DFT results

## AsGePZn [Cc, no. 9]
r²SCAN results
B0: 77 GPa

## Se5Sr6 [C2/m, no. 12]
r²SCAN+rVV10 results
B0: 39 GPa

## AlO5ScSr2 [Ima2, no. 46]
r²SCAN results
B0: 121 GPa

## distorted infinite-layer CaFeO2
r²SCAN+U results
B0: 113 GPa

## BBa2ClN2 [I4_132, no. 214]
r²SCAN results
B0: 50 GPa

## Ge2PdPt2Y [P-3m1, no. 164]
r²SCAN results
B0: 142 GPa

## As2Ca2Rh [C2/m, no. 12]
r²SCAN results
B0: 62 GPa

## K2PuCl6 [P-1]
r²SCAN+rVV10 results
B0: 14 GPa